## MnV₂Te₄ [C2/m]
r²SCAN results
magnetic moment per atom: 1.29 μ_B/atom

## RbMnCr2O8 [P-1]
r2SCAN+U results
magnetic moment per atom: 0.00 μ_B/atom

## Sc₅NSe₄ [I4/m]
r²SCAN results
magnetic moment per atom: 0.04 μ_B/atom

## Yb₄(AsO₂)₂(AsO₃)(AsO₄) [P1]
r²SCAN results
magnetic moment per atom: 0.00 μ_B/atom

## La₂MnPd₃Sn₄ [P4̄m2]
r²SCAN results
magnetic moment per atom: 0.00 μ_B/atom

## La₅AuGa₂ [I4/mcm]
r²SCAN results
magnetic moment per atom: 0.10 μ_B/atom

## NiSnSbO₆ [C2/c]
r2SCAN+U results
magnetic moment per atom: 0.00 μ_B/atom

## Ti₄Fe₃Cu [P4/mmm]
r²SCAN results
magnetic moment per atom: 0.05 μ_B/atom

## CsRb₂MnH₆ [Fm3̄m]
r²SCAN results
magnetic moment per atom: 0.20 μ_B/atom

## Ti₅Fe₄Au [P4/mmm]
r²SCAN results
magnetic moment per atom: 0.00 μ_B/atom

## TaNb4S8 [P63/mmc]
r²SCAN results
magnetic moment per atom: 0.08 μ_B/atom

## BaNbF₆ [C2/m]
r²SCAN results
magnetic moment per atom: 0.12 μ_B/atom

## KCo(SeO4)2 [C2/m]
r2SCAN+U results
magnetic moment per atom: 0.00 μ_B/atom

## BaSr4In5 [P4/mmm]
r²SCAN results
magnetic moment per atom: 0.00 μ_B/atom

## Ba₃U₂PuO₉ [C2/m]
r2SCAN+U results
magnetic moment per atom: 0.53 μ_B/atom

## CaCu₃Ni₄O₁₂ [Im3̄]
r2SCAN+U results
magnetic moment per atom: 0.15 μ_B/atom

## CrTiTe₄ [P2/m]
r2SCAN+rVV10 results
magnetic moment per atom: 0.00 μ_B/atom

## CuMgPdF₆ [P4₂nm]
r²SCAN results
magnetic moment per atom: 0.00 μ_B/atom

## Mn3Al5 [Cmmm]
r²SCAN results
magnetic moment per atom: 0.00 μ_B/atom

## CsTlPuTe3 [P21/m]
r2SCAN+rVV10 results
magnetic moment per atom: 0.74 μ_B/atom

## Sc₆MnRh₅ [Immm]
r²SCAN results
magnetic moment per atom: 0.35 μ_B/atom

## MnPt₃Zn₂ [P4/mmm]
r²SCAN results
magnetic moment per atom: 0.00 μ_B/atom

## HfCuIn [Cmcm]
r²SCAN results
magnetic moment per atom: 0.00 μ_B/atom

## Ti₃Pd₄In [Pmma]
r²SCAN results
magnetic moment per atom: 0.33 μ_B/atom